Calculated properties

Compound; Space group; Method; Net magnetic moment [μB per atom]
Li₄CuP₆O₁₈; P1; r2SCAN+U; 0.03
FeCo4Ni7; P-1; r2SCAN; 1.28
HfCoCuIn; F-43m; r2SCAN; 0.00
UOBr₃; C2/m; r2SCAN+rVV10; 0.00
NiInHfSe3; Cmcm; r2SCAN; 0.00
La8Co2N; C2/m; r2SCAN; 0.10
YCoOs; Imma; r2SCAN; 0.00
BiCrCl6; C2; r2SCAN+U+rVV10; 0.00
RbNaMnCl4; P21/m; r2SCAN+U+rVV10; 0.00
Sr₂NiScPO₃; P4/nmm; r2SCAN; 0.00
Sr₂Ru₇O₁₈; P-1; r2SCAN; 0.00
NiSnF₆; R-3; r2SCAN+U; 0.00
CuVTe₂; P2₁/m; r2SCAN; 0.50
NaCuZr₂F₁₁; P-1; r2SCAN; 0.07
Ce₃Br₇Cl; P3m1; r2SCAN+rVV10; 0.36
FeNi2Pd8; C2/m; r2SCAN; 0.72